Simulation summary

formula  symmetry  functional  result
triclinic Ca2(Se2O5)(SeO3)  #2  GW (G₀W₀@r2SCAN)  theoretical smallest direct band-gap energy Eg,dir 6.20 eV; renormalisation factor Z at the valence-band maximum 0.78; quasiparticle weight at the conduction band minimum 0.82; theoretical band gap including spin-orbit coupling 6.15 eV; theoretical Eg^dir (with SOC) 6.20 eV
monoclinic C5H4CuN2O4  #14  HSE06 hybrid DFT  theoretical smallest direct band-gap energy Eg,dir 3.83 eV
orthorhombic Pb3TiO6  #36  HSE06 hybrid DFT  theoretical smallest direct band-gap energy Eg,dir 2.15 eV; theoretical band gap including spin-orbit coupling 1.93 eV; theoretical Eg^dir (with SOC) 2.11 eV
triclinic C19H14F3OP  #2  HSE06 hybrid DFT  theoretical smallest direct band-gap energy Eg,dir 5.00 eV; theoretical band gap including spin-orbit coupling 4.95 eV